[r2SCAN+rVV10] a single Ir adatom on Ru(0001) under 3% of biaxial compression: distance to the nearest Ru atom (at the easiest hop's saddle) = 2.38 Å, height above the clean surface's outermost atom (at the easiest hop's saddle) = 1.96 Å, Bader charge (at the easiest hop's saddle) = -0.31 e, magnitude of its Hirshfeld spin moment (at the easiest hop's saddle) = 0.83 μB